initially bare TiN(100), then modified (N replaced by 2 O: 5.6 per nm²), recoil ejection of TiO from the surface, kick along the outward normal to the group TiO as a whole with ligands that it shared with its neighbours, which has 1 Ti-N, 3 Ti-O and 1 O-Ti bonds to the surface and whose Ti is outermost, 0.71 nm² cell at 0 K; r2SCAN; mean Bader charge of the N bonded to it (before the kick): -1.65 e; mean Bader charge of the O bonded to it (before the kick): -1.04 e; mean Bader charge of the Ti bonded to it (before the kick): 1.92 e